DFT results

formula	space group	case	functional	remark	result
Sn3Ge	P3m1	-	PET-OMat-S (machine-learned potential)	-	formation energy per atom 0.0 eV/atom
WMoS2Se2	P3m1	neutral Se vacancy (next to 3 W), 24-atom cell, from the pure elements	optB88-vdW	doubtful: it includes the strain energy of another functional's geometry	formation energy E_f 2.5 eV